DFT results

crystal & symmetry & functional & remark & result \\
\hline
ZrAu2RbCsTe4 & P2 & r2SCAN+rVV10 & - & field gradient Vzz (Cs) -3.11 ×10²¹ V/m²; field gradient's asymmetry (Cs) 0.08; quadrupole coupling size (Cs) 0.258 MHz; highest NQR line (Cs) 0.055 MHz; field gradient Vzz (Rb) -1.59 ×10²¹ V/m²; field gradient's asymmetry (Rb) 0.22 \\
ZnAuCu & I4mm & r2SCAN meta-GGA & elastically unstable & density 12.7 g/cm³ \\